Simulation summary

Calculations on ScInN$_2$ [I4$_1$/amd] with PET-OMAD-S (machine-learned potential) yield an incompressibility of 179 GPa. With PET-OMAD-S (machine-learned potential), we obtain for LaScPb [I4/mmm] an incompressibility of 50 GPa. Calculations on Ga4AlBN6 [P3m1] with PET-MAD-S 1.6 (machine-learned potential) yield an incompressibility of 207 GPa. Calculations on NiCu$_2$Sn [Pmmn] with PET-OMat-S (machine-learned potential) yield an incompressibility of 126 GPa.